Fe2NiSn (P4/mmm) | MACE-MPA-0 (machine-learned potential) | formation enthalpy 0.03 eV/atom
MnPbZnMgO₆ (R3, rhombohedral) | r2SCAN+rVV10 | maximum local spin moment 2.844 Bohr magnetons
Ni₄Ta (I4/m, tetragonal) | PBEsol+DMFT | highest long-lived on-site d-electron moment in the paramagnetic (PM) phase 0.118 Bohr magnetons | largest instantaneous d-shell magnetic moment 1.033 Bohr magnetons | mass enhancement m*/m 1.420
NiFe₃ (Cmmm, orthorhombic) | r2SCAN+rVV10 (remark: doubtful: it includes the strain energy of another functional's geometry) | formation enthalpy -0.03 eV/atom
TiHfSr₂Se₆ (P4mm, tetragonal) | SevenNet-0 (machine-learned potential) | formation enthalpy -1.41 eV/atom
TlRbLi2TeSe (Pm), +3% biaxial strain in the (001) plane | PBEsol | mh* (harmonic average over directions) 0.499 m_0 | E_strained − E_unstrained 5.730 meV per atom | mean in-plane stress σ∥ (positive = tensile) 1.109 GPa
CdLaPSe (R3̄m, rhombohedral) | PBEsol (remark: without LO-TO splitting) | highest phonon wavenumber at q = 0 (without LO–TO splitting) 247 1/cm
BaSn2Te3 (P-3m1), P3m1 order with 33% unlike pairs | HSE06 | calculated band-gap energy 0.97 eV
SrPdNiGa5 (Imm2), +4.5% shear strain between [100] and [001] | PBEsol | average nearest-neighbor distance 2.492 angstrom | shortest Ni–neighbor distance in the first coordination shell 2.271 angstrom | maximum first-shell Ni–neighbour separation r_max 2.556 angstrom
Sn₂IrCa (Cmcm, orthorhombic), +1.5% shear, axes [010] and [001] | PET-OMat-S (machine-learned potential) | E_strained − E_unstrained 0.507 meV per atom | shear stress 0.467 GPa
Mn3Fe2Ni (P3m1) | PBEsol | lowest zone-center optical phonon frequency (negative if imaginary) 89.42 1/cm
HfIn₅N₆ (C2/m, monoclinic) | PBEsol | V/N 12.8 Å³ per atom
Sn₃TaSSe₇ (P3m1, trigonal), under biaxial strain of -1% in the (0001) plane | r2SCAN+D3(BJ) | V/N 24.5 Å³ per atom
HgMgBa₂As₄ (I4̄m2, tetragonal) | PET-MAD-S 1.6 (machine-learned potential) | lowest zone-center optical phonon frequency (negative if imaginary) -225.1 1/cm
Cu₂Fe₃Ni₃ (Cmmm, orthorhombic) | HSE12s (remark: doubtful: the cell isn't fully relaxed) | net magnetic moment μ 1.63 μ_B/atom
NiCoZr (Cmcm, orthorhombic) | r2SCAN | Debye temperature (elastic) 364.4 K